First-principles data

Formula	Space group	System	Theory	Result
Zn<sub>2</sub>Hg<sub>3</sub>MgS<sub>6</sub>	Cm	substitutional Se impurity at the S site (next to 2 Hg and 2 Zn), 1 out of 18	GW (G0W0 from r2SCAN)	calculated largest gap near E<sub>F</sub> 1.460 eV; calculated energy separation between the highest filled and lowest empty states 1.460 eV
InPt<sub>2</sub>Y<sub>2</sub> (100)	P4/mbm	slab thickness = 15.4 Å	r2SCAN	surface energy γ 1.48 J m-2